DFT results

r2SCAN+rVV10 gives Mg3TiSe5 in No. 11 a crystallographic density D_x of 4.46 g/cc, a cohesive energy of 4.04 eV/atom and a density of states at the Fermi energy of 0.031 per eV per atom.